Computed values

In4NAs3 (#115), neutral V_{In} center (next to 4 As), 32-atom cell by r2SCAN (remark: doubtful) → total spin magnetic moment of the cell 0.110 μB, maximum local spin moment 0.013 μB
HP-Bi2O3 by r2SCAN → cell parameter a 7.803 Å, lattice parameter c 6.085 Å
AuCuSi2 (P2/m), neutral Si-on-Au antisite, 32-atom cell by r2SCAN → density of states within about 0.4 eV of the Fermi energy 0.227 states/eV per atom
Ni4Pt5 (#12) by MEAM (force field) (remark: without LO-TO splitting) → highest optical phonon frequency at Γ 221 1/cm
Co3SiGe3 (#8) by PBEsol → heat of formation -0.27 eV per atom
Pt2IrNb3 (#123), (101) surface plane, 5.5 Å film by HSE06 → density of states within about 0.2 eV of the Fermi energy 0.704 states/eV per atom
Fe2LuSi2 (#139) by PBEsol → volume 14.0 Å³/atom
Sn6InCu3Au2 (#148), neutral In_{Au} center, 24-atom cell, from the pure elements by r2SCAN → energy of formation 0.61 eV
Ho2SbO2 (#139), (101) surface plane, 3.6 Å film by MACE-MPA-0 (machine-learned potential) → specific surface energy 0.73 J m⁻²
ScAlN2 (Pmc21), neutral N vacancy (4-fold site), 32-atom cell, from the pure elements by r2SCAN (remark: doubtful: it includes the strain energy of another functional's geometry) → energy of formation 4.51 eV
ScIn2LaO6 (#1) by HSE06 → volume 14.0 Å³/atom
GaIn7As5Sb3 (#160) by HSE06 → calculated HOMO-LUMO gap 0.060 eV
Ta3CN2 (#187), H_{N} center (site 1 of 2), 1 in 16 by r2SCAN → cell parameter a 2.971 Å, lattice parameter c 17.31 Å, ⟨d⟩ from the doped site to its 6 NNs 2.293 Å, volumetric strain based on volume per atom 0.241 %
CoNi6Ge4 (P3m1), neutral Ge vacancy (next to 10 Ni), 33-atom cell, from the pure elements by HSE06 (remark: doubtful: it includes the strain energy of another functional's geometry) → energy of formation 2.07 eV
tetragonal AlPt3 (#127) by N12 → density of states within about 0.4 eV of the Fermi energy 0.557 states/eV per atom
CaRuCoSi2 (I-4m2), Ni substituting for Co, 1 in 5 by HSE06 (remark: doubtful: it includes the strain energy of another functional's geometry) → substitutional energy -0.83 eV
K2SCl6 (#12), (001) surface plane, 11.1 Å film by PBEsol+D3 → calculated direct band gap 2.242 eV
Pt5Rh6Ta (#65) by r²SCAN+SOC → density of states within about 0.4 eV of the Fermi energy 1.055 states/eV per atom
Fe2CoGa (P4/mmm), Ru substituting for Co, 1 in 8 by r2SCAN → density of states within about 0.4 eV of the Fermi energy 0.514 states/eV per atom, spin polarization near the Fermi level -34.41 %, total spin magnetic moment of the cell 53.6 μB, maximum local spin moment 2.786 μB
Ga9Zr2Y (#123), Nb_{Zr} center, 1 in 4 by PBEsol → density of states within about 0.4 eV of the Fermi energy 0.403 states/eV per atom
Hf12TiAl3 (P4/mmm) by PBEsol → density of states within about 0.4 eV of the Fermi energy 0.983 states/eV per atom
Ru2CaBa3O9 (#164) by HSEsol → density of states within about 0.4 eV of the Fermi energy 0.378 states/eV per atom
CaSr4Te5 (#139), (110) surface plane, 9.8 Å film by r²SCAN+D4 (remark: doubtful: it includes the strain energy of another functional's geometry) → specific surface energy 0.39 J m⁻²
Au3Mn (#139), (100) surface plane, 4.0 Å film by BEEF-vdW → net magnetization 1.11 Bohr magnetons per atom
Sn3ZrS4Se4 (#12), Cl_{S} center (next to 3 Sn), 1 in 8 by HSE06 → calculated widest gap in the density of states around EF 0.580 eV, calculated HOMO-LUMO gap 0.000 eV
Nb3CaO8 (#1), Zr_{Nb} center (site 3 of 3), 1 in 9 by HSE06 → density of states within about 0.4 eV of the Fermi energy 0.124 states/eV per atom
Zn4AuPtLa2 (#38), neutral Pt_{La} center (next to 3 Au and 10 Zn), 32-atom cell, from the pure elements by HSE06 (remark: doubtful: it includes the strain energy of another functional's geometry) → energy of formation 1.58 eV
SnRh8 (#139) by r²SCAN+SOC → density of states within about 0.2 eV of the Fermi energy 1.510 states/eV per atom
IrCuIn4 (Fmmm), neutral In vacancy, 24-atom cell, from the pure elements by MACE-MPA-0 (machine-learned potential) → energy of formation 1.09 eV
AlZnSbTe (#160), (11-20) surface plane, 6.5 Å film by TM → ionization potential 5.14 eV
Al3In5N8 (#6) by HISS → calculated widest gap in the density of states around EF 2.657 eV, calculated HOMO-LUMO gap 2.657 eV
gamma-InSe (R3m) by HSE06+D3(BJ) → calculated widest gap in the density of states around EF 1.134 eV, calculated HOMO-LUMO gap 1.134 eV; vs experiment: band gap 1.29 eV (γ)